Computed values

Calculations on Ti3Zn6SiGe2 [C2/m] with r2SCAN yield a formation energy of -0.31 eV per atom. Calculations on MoCu6Al [P4/mmm] with r2SCAN+rVV10 yield a formation energy of 0.10 eV per atom. Calculations on ordered Na0.4K0.6Br [C2/m] with MACE-MPA-0 (machine-learned potential) yield a formation energy of -1.80 eV per atom. With PBEsol, we obtain for Y6InBiCO [F-43m] a formation energy of -1.09 eV per atom. With PET-OMat-S+D3(BJ) (machine-learned potential), we obtain for ordered Rb0.5K2.5P [P3m1] a formation energy of -0.26 eV per atom. With PBEsol, we obtain for Ca2AuCu [P4/mmm] a formation energy of -0.37 eV per atom. Calculations on HfZr2C3 [P3m1] with WC yield a formation energy of -0.28 eV per atom. As measured, VB (Cmcm) has a formation enthalpy of -138.49 kJ/mol (298 K). With HSE06, we obtain for VB [I41/amd] (remark: doubtful: it includes the strain energy of another functional's geometry) a formation energy of -0.99 eV per atom. Calculations on Ti2Ru3Al [P4/mmm] with SevenNet-l3i5 (machine-learned potential) yield a formation energy of -0.79 eV per atom. Calculations on HfTa5N6 [P-6m2] with PET-MAD-S 1.6 (machine-learned potential) yield a formation energy of -1.38 eV per atom. Calculations on Eu2Au4ZnGaIn2 [C222] with PBEsol yield a formation energy of -0.55 eV per atom. With r2SCAN+rVV10, we obtain for ordered Ta0.25Nb0.75Cr2 [P-4m2] (remark: doubtful: it includes the strain energy of another functional's geometry) a formation energy of 0.13 eV per atom. Calculations on TaNO [C2/m] with r2SCAN yield a formation energy of -2.13 eV per atom. With LDA, we obtain for In3Ga5Se5S3 [P3m1] (remark: doubtful: it includes the strain energy of another functional's geometry) a formation energy of -0.56 eV per atom. Calculations on KNaSn2Cl6 [R3] with PBEsol yield a formation energy of -1.41 eV per atom. Calculations on CdHgSTe [Cm] with BEEF-vdW yield a formation energy of -0.27 eV per atom. Calculations on SrAuSb [P-6m2] with r2SCAN yield a formation energy of -1.01 eV per atom. Experimentally, TiAl (L10 (γ), P4/mmm) has a formation enthalpy of -75.3 kJ/mol, or -0.39 eV/atom (298 K). Calculations on TiAl [P4/mmm] with PET-OMAD-S (machine-learned potential) yield a formation energy of -0.12 eV per atom. Calculations on Cu2ZnGa2Se5 [Cm] with optPBE-vdW yield a formation energy of -0.51 eV per atom. With LDA, we obtain for Th2NAsO [P3m1] a formation energy of -2.52 eV per atom. Calculations on Cs3KAuI2Cl [Pm] with SevenNet-l3i5 (machine-learned potential) yield a formation energy of -1.39 eV per atom. Calculations on BaSrCoPdN [Imma] with LDA (remark: doubtful: it includes the strain energy of another functional's geometry) yield a formation energy of -0.58 eV per atom. Calculations on TiIrAl [P-62m] with MACE-MPA-0 (machine-learned potential) yield a formation energy of -0.87 eV per atom. With MACE-MPA-0 (machine-learned potential), we obtain for Ba2SeH2 [P-3m1] a formation energy of -1.15 eV per atom.